DFT results

| Crystal | System | Theory | Remark | Core-level In 3d5/2 binding energy (from the vacuum level of the adsorbate-free surface, calibrated to one measured line) [eV] |
|---|---|---|---|---|
| bare amorphous InGaZnO4 | surface In atom (bonded to 3 O, and to C of the adsorbate; 0.6 Å below the adsorbate-free surface's top heavy atom) beside reacted AlMe3 (split into C2H6Al (on O and Zn) and CH3 (on In)), coverage 0.86 per nm² | HSE06 ΔSCF on r²SCAN+rVV10 geometries | its lab check passed, but had no case like this; one small patch, and a learned potential made the glass; its calibration, in a metal, may not carry over; other products may be lower | 450.13 |